DFT-r2SCAN gives Tb₂MgS₄ [Fd-3m] a density of 4.48 g cm⁻³ and an energy above the convex hull of competing phases of 20 meV atom⁻¹. When Tb2MgS4 (MnY2S4 type) is measured, the density is 5.15 g/cm³ (X-ray).